Task: estimate the rev-vdW-DF2 result for CH3CH2C(O)CHCCHC adsorbed on Ir(211).
Answer: shortest C-Ir distance (adsorbate C, surface Ir) 2.00 Å, shortest O-Ir distance (adsorbate O, surface Ir) 2.11 Å, longest C–C bond in the adsorbed species 1.52 Å and carbon–oxygen bond length in the adsorbate 1.26 Å